r²SCAN gives Sc₂GaO₄ (R3m, No. 160) a total magnetic moment per atom of 0.0 Bohr magnetons per atom.
r²SCAN gives In3WO6 (R-3) a total magnetic moment per atom of 0.0 Bohr magnetons per atom.